First-principles data

Q: What does r2SCAN meta-GGA give for tetragonal Al$_{2}$AuBaSn (I4mm, No. 107)?
A: The compression modulus is 61 GPa.

Q: What does r2SCAN meta-GGA give for HfTa5Ru6 (Cmmm)?
A: The unscreened plasma frequency is 4.34 eV, the root mean square (RMS) electron velocity on the Fermi surface is 3.46 ×10⁵ m/s, the ρ$_{0}$ × λ is 10.3 ×10⁻¹⁶ Ω m², the ħω_p,min is 3.68 eV, the ω$_{p}$,max is 5.20 eV and the product of bulk resistivity and mean free path (ρ$_{0λ}$) along the optimal axis is 6.69 ×10⁻¹⁶ Ω m².

Q: What does r2SCAN+rVV10 give for tetragonal Ag$_{2}$AuSe$_{4}$Si (I$\bar{4}$2m, No. 121)?
A: The elastic constant C$_{11}$ is 70.9 GPa, the elastic constant C$_{12}$ is 58.6 GPa, the elastic constant C$_{13}$ is 55.4 GPa, the elastic constant C$_{33}$ is 74.4 GPa, the elastic constant C$_{44}$ is 12.8 GPa and the elastic constant C$_{66}$ is 24.9 GPa.

Q: What does r2SCAN+SOC give for B2 MnNi (Pm-3m)?
A: The magnetic polarization J (spin only) is 2.25 T.

Q: What does r2SCAN+U give for monoclinic Fe$_{8}$GaO$_{16}$Zn$_{3}$ (Pm, No. 6)?
A: The Pugh ratio (K/G) is 2.51, the longitudinal acoustic velocity is 7.28 km s⁻¹, the shear sound velocity is 3.71 km s⁻¹, the mean sound velocity v$_{m}$ is 4.16 km s⁻¹, the Debye temperature is 562 K and the lower limit of lattice thermal conductivity is 1.7 W/(m K).

Task: estimate the r2SCAN+U result for rhombohedral CaMn$_{2}$O$_{6}$Zr (R3, No. 146).
Answer: μ$_{0M}$ 0.80 T

Q: What does r2SCAN+rVV10 give for monoclinic Li$_{2}$Se$_{6}$Sn$_{3}$U (C2/m, No. 12)?
A: The largest on-site spin moment (sphere-integrated) is 2.04 μ_B.

Q: What does r2SCAN meta-GGA give for tetragonal Ge$_{2}$PdPtSr (P4/nmm, No. 129)?
A: The ε$_{2}$^inter(0.5 eV) is 43, the ε$_{2}$^inter(0.75 eV) is 53, the ε$_{2}$^inter(1 eV) is 48, the ε$_{2}$^inter(1.25 eV) is 27, the ε$_{2}$^inter(1.5 eV) is 23 and the ε$_{2}$^inter(2 eV) is 11.

Task: estimate the r2SCAN meta-GGA result for Ca2Ni3Cu (R-3m).
Answer: color coordinate L* 80, CIELAB a* 2, CIELAB b* (+ yellow, − blue) 6 and chroma C* 7

Q: What does r2SCAN meta-GGA give for tetragonal B$_{2}$CoIrN$_{2}$Y$_{2}$ (P$\bar{4}$m2, No. 115)?
A: The ε$_{2}$^inter(0.5 eV) is 12, the ε$_{2}$^inter(0.75 eV) is 19, the ε$_{2}$^inter(1 eV) is 29, the ε$_{2}$^inter(1.25 eV) is 28, the ε$_{2}$^inter(1.5 eV) is 15 and the ε$_{2}$^inter(2 eV) is 10.

Q: What does r2SCAN meta-GGA give for Mn2CoAl (F-43m)?
A: The logarithmic volume derivative of the magnetic moment is 1.34 and the bulk modulus of elasticity is 104 GPa.

Task: estimate the r2SCAN+U result for Li4MnV3O8 (C2/m).
Answer: occupation n_3d per Mn atom 5.0, normalized first moment of the occupied Mn 3d projected density of states about the VBM -4.79 eV, occupation n_3d per V atom 3.2, normalized first moment of the occupied V 3d projected density of states about the VBM -2.67 eV, occupation n_2p per O atom 5.1 and normalized first moment of the occupied O 2p projected density of states about the VBM -4.54 eV

Task: estimate the r2SCAN meta-GGA result for monoclinic Ag$_{3}$Au$_{2}$Zn$_{9}$ (C2/m, No. 12).
Answer: calculated band-gap energy (incl. SOC) 0.00 eV

Task: estimate the r2SCAN+rVV10 result for rhombohedral CeNaSSe (R3m, No. 160).
Answer: m$_{e}$* 4.20 m_0

Task: estimate the r2SCAN meta-GGA result for Ta4MoCr (P4/mmm).
Answer: optical reflectivity R at 450 nm 56 %, optical reflectivity R at 550 nm 53 %, optical reflectivity R at 633 nm 55 % and optical reflectivity R at 650 nm 55 %

Q: What does r2SCAN+rVV10 give for tetragonal CuGaTe$_{4}$Zn$_{2}$ (I$\bar{4}$2m, No. 121)?
A: The m$_{e}$* is 0.23 m_0.

Task: estimate the r2SCAN+U result for cubic AsNiO$_{6}$Sr$_{2}$ (Fm$\bar{3}$m, No. 225).
Answer: occupation n_3d per Ni atom 8.1, occupied Ni 3d band center relative to the Fermi level -2.94 eV, occupation n_4s per As atom 0.6, occupied As 4s band center relative to the Fermi level -9.24 eV, occupation n_4p per As atom 1.1 and occupied As 4p band center relative to the Fermi level -5.54 eV

Task: estimate the r2SCAN meta-GGA result for monoclinic Ca$_{5}$LaS$_{6}$ (C2/m, No. 12).
Answer: E$_{f}$ -2.42 eV atom⁻¹

Q: What does r2SCAN+SOC give for Zn2SiO4 (R-3)?
A: The magnitude of the valence-band spin splitting is 0.00 meV, the linear spin-splitting coefficient for holes is 0.00 eV Å, the conduction-band spin splitting is 0.00 meV and the spin-splitting coefficient α for conduction electrons is 0.00 eV Å.

Task: estimate the r2SCAN meta-GGA result for Rb2KZnF6 (I4/m, No. 87).
Answer: absolute value of the nuclear quadrupole coupling constant of potassium 0.491 MHz, highest pure quadrupole resonance frequency of potassium 0.245 MHz, zinc electric field gradient (V$_{zz}$) -4.33 ×10²¹ V/m², Zn-site field-gradient asymmetry parameter 0.00, absolute value of the nuclear quadrupole coupling constant of zinc 12.8 MHz and highest pure quadrupole resonance frequency of zinc 3.84 MHz

Task: estimate the HSE06 hybrid DFT result for SrMg2V2O8 (I41cd).
Answer: calculated minimum direct band gap 5.29 eV and calculated band-gap energy (incl. SOC) 5.22 eV

Task: estimate the r2SCAN meta-GGA result for orthorhombic AsMn$_{5}$ (Cmmm, No. 65).
Answer: arsenic electric field gradient (V$_{zz}$) 1.14 ×10²¹ V/m², As-site field-gradient asymmetry parameter 0.85, absolute value of the nuclear quadrupole coupling constant of arsenic 8.61 MHz and highest pure quadrupole resonance frequency of arsenic 4.80 MHz

Q: What does r2SCAN meta-GGA give for orthorhombic MgRhZn$_{4}$ (Pmma, No. 51)?
A: The occupation n_4d per Rh atom is 8.9, the occupied Rh 4d band center relative to the Fermi level is -2.39 eV, the occupation n_3d per Zn atom is 10 and the occupied Zn 3d band center relative to the Fermi level is -7.48 eV.

Task: estimate the r2SCAN+SOC result for orthorhombic Bi$_{2}$Cs$_{2}$LiSc (Ibam, No. 72).
Answer: magnitude of the valence-band spin splitting 0.00 meV, linear spin-splitting coefficient for holes 0.00 eV Å, conduction-band spin splitting 0.00 meV and spin-splitting coefficient α for conduction electrons 0.00 eV Å